r2SCAN+rVV10 gives a C atom (in a molecule with no bond to the surface; bonded to 3 H and Ga; C-Ga 1.98 Å; one of 2 alike) of intact adsorbed GaMe3 on amorphous SiO2 with 4.1 OH per nm² (coverage 0.69 per nm²) (remark: one small patch, and a learned potential made the glass; the surface is metastable, as it has a lower form) a bond length C-H of 1.09 Å and a height above the adsorbate-free surface's top heavy atom of 1.2 Å.
r2SCAN+rVV10 predicts that a C atom (in C10H24MoN3; bonded to 3 H and C; one of 6 alike) of the adsorbed product of the step N-H* + Mo(NtBu)2(NMe2)2 → N-Mo(NtBu)2(NMe2)* + HNMe2 on β-Si3N4(0001) with 6.0 NH2 and 6.0 NH per nm² (coverage 0.67 per nm²) (remark: the product may have lower forms) has a bond length C-H of 1.09 Å, a bond length C-C of 1.53 Å and a height above the adsorbate-free surface's top heavy atom of 4.7 Å.
r2SCAN+rVV10 predicts that a C atom (bonded to 3 H and C) of intact adsorbed acetic acid on amorphous InGaZnO4 with 6.9 OH groups/nm² (adsorption density 0.86 nm⁻²) (remark: one small patch, and a learned potential made the glass; the surface is metastable, as it has a lower form) has a bond length C-H of 1.09 Å, a bond length C-C of 1.49 Å and a height above the adsorbate-free surface's top heavy atom of 0.4 Å.
r2SCAN+rVV10 predicts that a C atom (in C2H5; bonded to 2 H and C, and to 3 W of the surface) of reacted GaEt3 (split into C4H10Ga (on W) and C2H5 (on W)) on bare W(110) (coverage 0.88 per nm²) (remark: other products may be lower) has a bond length C-H of 1.14 Å, a bond length C-C of 1.52 Å, a shortest bond length C-W (to the surface) of 2.31 Å, a longest bond length C-W (to the surface) of 2.39 Å and a height above the adsorbate-free surface's top heavy atom of 1.7 Å.
r2SCAN+rVV10 gives a C atom (bonded to 3 H and C; one of 3 alike) of intact adsorbed tBuCOOH on hydroxylated monoclinic HfO2(-111), with 2.3 terminal OH and 2.3 bridging OH per nm² (coverage 0.76 per nm²) (remark: at best metastable, as a reacted form is lower) a bond length C-H of 1.09 Å, a bond length C-C of 1.54 Å and a height above the adsorbate-free surface's top heavy atom of 2.1 Å.
r2SCAN+rVV10 gives a C atom (bonded to 2 H, C and Al; C-C 1.53 Å, C-Al 1.97 Å) of intact adsorbed AlEt3 on Mo(110), with half a layer of O in threefold hollows (2×1) (coverage 0.89 per nm²) (remark: at best metastable, as a reacted form is lower) a bond length C-H of 1.10 Å and a height above the adsorbate-free surface's top heavy atom of 3.0 Å.
r2SCAN+rVV10 predicts that a C atom (bonded to 3 H and N; one of 2 alike) of gaseous 1,3-dimethylimidazol-2-ylidene (IMe) (gas phase, single molecule) has a bond length C-H of 1.09 Å and a bond length C-N of 1.45 Å.
r2SCAN+rVV10 gives a C atom (bonded to 3 H and Ga) of intact adsorbed GaMe on adsorbate-free Cu(111) (adsorption density 1.14 nm⁻²) a bond length C-H of 1.09 Å, a bond length C-Ga of 1.94 Å and a height above the adsorbate-free surface's top heavy atom of 3.8 Å.
r2SCAN+rVV10 gives a C atom (bonded to 3 H and C) of intact adsorbed HNEtMe on bare Si(100) in the p(2×2) buckled-dimer reconstruction (adsorption density 0.85 nm⁻²) a bond length C-H of 1.09 Å, a bond length C-C of 1.51 Å and a height above the adsorbate-free surface's top heavy atom of 2.7 Å.
r2SCAN+rVV10 gives a C atom (in C3H7ClSi; bonded to 2 H and 2 C) of reacted Si(nPr)Cl3 (split into C3H7ClSi (on Co) and 2 × Cl (on Co)) on adsorbate-free Co(0001) (adsorption density 1.19 nm⁻²) (remark: other products may be lower) a bond length C-H of 1.09 Å, a shortest bond length C-C of 1.52 Å, a longest bond length C-C of 1.53 Å and a height above the adsorbate-free surface's top heavy atom of 4.3 Å.
r2SCAN+rVV10 predicts that a C atom (bonded to 3 H and N; one of 2 alike) of intact adsorbed HNMe2 on amorphous Al2O3 with 7.2 OH per nm² (coverage 0.90 per nm²) (remark: one small patch, and a learned potential made the glass; the surface is metastable, as it has a lower form) has a bond length C-H of 1.09 Å, a bond length C-N of 1.48 Å and a height above the adsorbate-free surface's top heavy atom of 0.5 Å.
r2SCAN+rVV10 gives a C atom (bonded to H, N and C; one of 2 alike) of intact adsorbed pyridine on pristine NiAl (110) facet (adsorption density 1.08 nm⁻²) a bond length C-H of 1.09 Å, a bond length C-N of 1.34 Å, a bond length C-C of 1.38 Å and a height above the adsorbate-free surface's top heavy atom of 3.0 Å.
r2SCAN+rVV10 gives a C atom (in CH3O3S, which has no bond to the surface; bonded to 3 H and S) of reacted MeSO3H (split into CH3O3S (with no bond to the surface) and H (on O)) on TiN(111) with a complete O monolayer at the would-be N positions and 1/3 ML of H bound to O (adsorption density 1.08 nm⁻²) (remark: an idealized termination; other products may be lower) a bond length C-H of 1.09 Å, a bond length C-S of 1.76 Å and a height above the adsorbate-free surface's top heavy atom of 4.5 Å.
r2SCAN+rVV10 predicts that a C atom (in C2H5; bonded to 3 H and C) of reacted ZnEt2 (split into C2H5Zn (on Co and Si) and C2H5 (on Si)) on bare CoSi2(111), ending in a Si-Co-Si trilayer (coverage 0.91 per nm²) (remark: other products may be lower) has a bond length C-H of 1.09 Å, a bond length C-C of 1.52 Å and a height above the adsorbate-free surface's top heavy atom of 2.7 Å.
r2SCAN+rVV10 gives a C atom (bonded to 3 H and C; C-C 1.53 Å) of gaseous 2,2,6,6-tetramethyl-3,5-heptanedione (enol) (Hthd) (gas phase, single molecule) a bond length C-H of 1.09 Å.
r2SCAN+rVV10 gives a C atom (bonded to H, 2 C and Ru, and to Ir of the surface) of intact adsorbed RuCp2 on O-covered Ir(111) (0.25 ML, fcc sites, 2×2) (adsorption density 0.98 nm⁻²) (remark: partly dissociated, with a bond stretched by over 18%) a bond length C-H of 1.29 Å, a bond length C-C of 1.47 Å, a bond length C-Ru of 2.19 Å, a bond length C-Ir (to the surface) of 2.10 Å and a height above the adsorbate-free surface's top heavy atom of 1.0 Å.
r2SCAN+rVV10 predicts that a C atom (bonded to 3 H and C; C-C 1.52 Å; one of 8 alike) of gaseous bis(N,N'-diisopropylacetamidinato)magnesium (Mg(iPr-amd)2) (isolated molecule) has a bond length C-H of 1.09 Å.
r2SCAN+rVV10 gives a C atom (bonded to 3 H and C; one of 2 alike) of gaseous isopropanol (iPrOH) (gas phase, single molecule) a bond length C-H of 1.09 Å and a bond length C-C of 1.51 Å.
r2SCAN+rVV10 predicts that a C atom (in CH3; bonded to 3 H, and to Si of the surface) of reacted AlMe3 (split into C2H6Al (on Ge and Si) and CH3 (on Si)) on buckled-dimer Si0.5Ge0.5(100)p(2×2) surface without adsorbates (adsorption density 0.82 nm⁻²) (remark: one random arrangement of the alloy; other products may be lower) has a bond length C-H of 1.09 Å, a bond length C-Si (to the surface) of 1.88 Å and a height above the adsorbate-free surface's top heavy atom of 1.3 Å.
r2SCAN+rVV10 gives a C atom (bonded to 3 H and Si; one of 3 alike) of intact adsorbed SiMe3(NMe2) on adsorbate-free Al(111) (adsorption density 0.91 nm⁻²) a bond length C-H of 1.09 Å, a bond length C-Si of 1.86 Å and a height above the adsorbate-free surface's top heavy atom of 3.8 Å.
r2SCAN+rVV10 predicts that a C atom (in C2H6Si; bonded to 3 H and Si) of the adsorbed product of the step SiMe3* → SiMe2* + Me* (earlier: SiMe3(NMe2) dissociates at its bond to NMe2) on adsorbate-free Ru(0001) (adsorption density 0.99 nm⁻²) (remark: the product may have lower forms) has a bond length C-H of 1.09 Å, a bond length C-Si of 1.89 Å and a height above the adsorbate-free surface's top heavy atom of 3.6 Å.
r2SCAN+rVV10 predicts that a C atom (in C6H6N; bonded to H and 2 C, and to Zr of the surface) of the adsorbed product of the step OH* + aniline → NHPh* + H2O on hydroxylated monoclinic ZrO2(-111) surface (4.5 bridging OH/nm²) (adsorption density 0.75 nm⁻²) (remark: the product may have lower forms) has a bond length C-H of 1.08 Å, a shortest bond length C-C of 1.39 Å, a longest bond length C-C of 1.41 Å, a bond length C-Zr (to the surface) of 2.82 Å and a height above the adsorbate-free surface's top heavy atom of 1.0 Å.
r2SCAN+rVV10 predicts that a C atom (bonded to 3 H and C; one of 3 alike) of gaseous triethylgallium (GaEt3) (gas phase, single molecule) has a bond length C-H of 1.09 Å and a bond length C-C of 1.53 Å.
HSE06 at r2SCAN's lattice gives the C(As)–H(i) pair in cubic gallium(III) arsenide (C3v-symmetric defect, net charge 0) a bond length C-H (at the defect, 64-site cell, one k-point) of 1.106 Å.
r2SCAN+rVV10 predicts that a C atom (bonded to H and 2 C; one of 4 alike) of gaseous 1,5-cyclooctadiene (cod) (gas phase, single molecule) has a bond length C-H of 1.09 Å, a shortest bond length C-C of 1.33 Å and a longest bond length C-C of 1.50 Å.
r2SCAN+rVV10 predicts that a C atom (in C6H19N2Si, which has no bond to the surface; bonded to 3 H and N; C-N 1.49 Å; one of 3 alike) of reacted SiMe2(NMe2)2 (turned into C6H19N2Si (with H from the slab, with no bond to the surface)) on hydroxylated (001) face of anatase-phase TiO2 bearing 4.7 terminal OH groups per square nanometer (adsorption density 0.78 nm⁻²) (remark: the real surface's full reconstruction is left out; other products may be lower) has a bond length C-H of 1.09 Å and a height above the adsorbate-free surface's top heavy atom of 2.0 Å.
r2SCAN+rVV10 predicts that a C atom (bonded to 3 H and Si) of intact adsorbed SiMeCl3 on pristine RuAl (110) facet (adsorption density 1.00 nm⁻²) (remark: at best metastable, as a reacted form is lower) has a bond length C-H of 1.09 Å, a bond length C-Si of 1.83 Å and a height above the adsorbate-free surface's top heavy atom of 3.7 Å.